First-principles data

wurtzite Ga0.75Sc0.25N with O on 6.25% of the anion sites and compensating vacancies on 2.08% of the cation sites, stress-free, one quasi-random Ga35Sc12N45O3 cell, uniform polarization reversal through the layered hexagonal structure / DFT (r2SCAN) (remark: the same calculation in r2SCAN+rVV10 missed its lab check; real films switch at far lower fields) / intrinsic coercive field from max. dE/dP along the path, forward switching: 25.2 MV/cm / ideal coercive field from the steepest point of the switching energy profile, backward: 24.5 MV/cm
initially bare Cu(111), after adsorbing 6.1 F per nm², 0.66 nm² cell / r²SCAN+rVV10 / broken back-bond count per simulation cell: 0.0
gas-phase NH2 elimination from NiCl(NH2)⁻ yielding NiCl⁻ / ωB97M-V//ωB97X-D3(BJ) (remark: not checked against measurements; a ground state's spin is unsure) / ΔE of dissociation at 0 K: 3.72 eV
reaction AlH(N(CH3)2)2* → AlH(N(CH3)2)* + N(CH3)2* on Al/Rh-terminated RhAl(110) / RPBE//rev-vdW-DF2 / activation energy (Ea) relative to the adsorbed reactant state: 0.74 eV / apparent activation energy relative to the gas-phase reactant: -1.12 eV
Ruddlesden-Popper Sr2TiO4 supercell (4 f.u.) in which Hf replaces 1 of the Ti atoms, stress-free, space group P4/m / DFT-PBEsol (remark: not checked against measurements) / ω_min of the optical phonons at Γ (28-atom cell, nonanalytic term excluded): 45 cm^-1 / highest optical phonon frequency at q = 0 (28-atom cell, no non-analytical correction): 852 cm^-1
the reaction Mo((CH3)3CN)* → Mo(CH3C(CH2)(CH3)N)* + H* on Si-terminated hexagonal MoSi2(10-11) / harmonic transition-state theory on optB88-vdW//rev-vdW-DF2 (remark: the same calculation in rev-vdW-DF2 missed its lab check on barriers) / log10(k1/s⁻¹), forward step, T = 200 °C: -5.2 / log10(k1/s⁻¹), forward step, T = 300 °C: -2.2 / log10(k1/s⁻¹), forward step, T = 400 °C: -0.1 / 300 °C reverse rate constant per site at unit coverages, log10(k/s⁻¹): -3.1
O-terminated TiN(111) (1 ML of O on the sites of the next N layer, with H on one third of the O atoms), F atom (bonded to C; one of 6 alike) of intact adsorbed hexafluoroacetylacetone (enol), coverage 1.08 per nm² / r²SCAN on r²SCAN+rVV10 geometries (remark: an idealized termination; a bond of the surface opens) / Bader effective charge of fluorine in the ground state: -0.67 e / final-state Bader charge of F, including the core-hole charge: 0.05 e / change in adsorbate Bader electron population from the ground state to the core-hole state (overestimates electron transfer): 0.41 / spread of initial-state F 1s binding-energy shifts over like sites (maximum minus minimum): 0.37 eV
amorphous SiO2 with 4.1 OH per nm², band of the O-H stretch of hydrogen-bonded OH bonded to Si (the highest in wavenumber of 3 such; one mode per cell) at the reacting site after the step O-H* + SiMe3(NMe2) → O-SiMe2(NMe2)* + CH4, 1.5 nm² cell / r²SCAN+rVV10 (remark: such values missed their lab check in r2SCAN+rVV10; one small patch, and a learned potential made the glass; noisy force constants; the product may have lower forms; rough for a hydrogen-bonded group) / band position with Morse anharmonic correction: 3172 cm^-1
tetragonal germanium(IV) oxide, Mg_{i} defect, in the lowest form on its migration path / DFT-PBEsol (remark: not checked against measurements) / ΔV_rel (q = +2, EF = EV): 15.6 Å³ / relaxation volume in charge state +2 with the Fermi level at the conduction band minimum: 32.1 Å³
atomic Cl adsorbed on AlN(0001), with OH on three in four of the top Al atoms and H2O on the rest, coverage 1.00 per nm² / HSE06-D3//r²SCAN+rVV10 (remark: not checked against measurements; the slab has an unscreened polarization field; the surface is metastable, as it has a lower form; a bond of the surface opens) / adsorbate binding energy Eb (more negative = stronger binding): -0.70 eV / E(adsorbate/surface) − E(surface) − ½E(Cl2): 0.62 eV
surface-bound SiCl on the (111) facet of molybdenum, 1.2 nm² cell / optB88-vdW//rev-vdW-DF2 (remark: at best metastable in rev-vdW-DF2) / integral formation energy per adsorbate at 9.2 nm⁻² coverage, vs. SiH4(g), HCl(g) and H2(g): -2.39 eV / integral formation energy per adsorbate at 11.6 nm⁻² coverage, vs. SiH4(g), HCl(g) and H2(g): -1.96 eV
Mn(C5H5)(CO)3 as a crystalline solid, molecular crystal, space group P21/c, 4 formula units per primitive cell / rev-vdW-DF2 (remark: this method missed its lab check on differences between like compounds) / change in zero-point vibrational energy (ZPVE) upon sublimation: -3.5 kJ/mol
β-gallium sesquioxide (C2/m), O_{i}-O_{i} complex, charge -1, spin 1/2, about Ci symmetry, nucleus: O with 1 O at 1.30 Å and 1 Ga at 1.97 Å, part of the defect and with the most spin, mean of 2 alike / r²SCAN on HSE06 geometries (remark: this charge is never the stable one; in a test radical the isotropic part was over 25% off the all-electron value) / a_iso(¹⁷O): -61.6 MHz / electron–nuclear dipolar coupling constant T for ¹⁷O (A∥ = A_iso + 2T): -78.7 MHz
titanium (P6_3/mmc), P substituting for Ti at the unstable stacking fault for 1/3[-12-10] slip on (10-10) / DFT (r2SCAN) (remark: this method probably overstates the magnetism) / m_P at the fault-plane nearest site: 0.03 Bohr magnetons / magnetic moment of P far from the fault: 0.00 Bohr magnetons
Si-doped antipolar orthorhombic Pbca Hf0.5Zr0.5O2 with 6.25% of the cation sites occupied by Si, clamped to the polar phase's (001) plane at -3% biaxial strain, in its own lowest orientation, one quasi-random Hf15Zr15Si2O64 cell / r²SCAN+rVV10 / mean qB(Si): 3.28 e / mean qB(Hf): 2.73 e / mean qB(Zr): 2.69 e / mean qB(O): -1.37 e
gaseous LaCl2(SMe), name: dichloro(methanethiolato)lanthanum / ωB97M-V without VV10//ωB97X-D3(BJ) / μ: 2.09 D